Simulation summary

CaZnAsH [R-3m]; DFT-PBEsol; elastic constant C13: 25.79 GPa; elastic constant C33: 102.1 GPa; elastic constant C44: 42.24 GPa; Poisson's ratio (Hill average): 0.203; longitudinal speed of sound in a polycrystal: 5.198 km/s; transverse speed of sound in a polycrystal: 3.174 km/s
W4CoCuAl10 [P4/mmm]; DFT-PBEsol; elastic constant C13: 86.32 GPa; elastic constant C33: 317.1 GPa; elastic constant C44: 111.3 GPa; largest spin moment on one atom: 1.228 μB; Poisson's ratio (Hill average): 0.238